crystal	symmetry	case	theory	remark	result
cubic Mo3Si (trimolybdenum silicide)	Pm-3n	Co diffusion via vacancies, on the Mo sublattice, in a pair with one Mo vacancy	optB86b-vdW on r2SCAN geometries	the same calculation in r2SCAN missed its lab check; an upper bound	Q at fixed vacancy concentration 1.71 eV
reaction Ni(tmeda)Cl* + AlH3Cl* → NiH(tmeda)Cl* + AlH2Cl* on Al-terminated Ni2Al3(10-11)	-	tmeda: tetramethylethylenediamine	optB88-vdW//rev-vdW-DF2	the same calculation in rev-vdW-DF2 missed its lab check; the barrier may be far too high, as the path may not begin at the reactant's lowest pose; only an estimate, as no saddle converged	Ea relative to separately adsorbed reactants 0.54 eV
Ga-on-Hf substitutional defect near the amorphous HfO2/amorphous In3GaZn2O8 heterointerface	-	within a-HfO2, 1.9 Å beyond interface 1, first shell of 8 O	HSE06 hybrid DFT	one site in one model; a metastable level; includes a wider rearrangement of the stack; involves a charge at which the stack's own anions bond to each other; not converged with the cell's size; this method missed its lab check; includes rebonding	ΔQ (+1/0) 12.9 amu^½ Å
MoO2(acac)2 adsorbed on Mo(110) precovered with 14.3 Zn per nm²	-	1.75 nm² cell, acac: acetylacetonate	rev-vdW-DF2	-	q_ads (Bader) -1.00 e; adsorbate-induced work function change -1.06 eV; highest harmonic wavenumber of the adsorbate 3116 cm^-1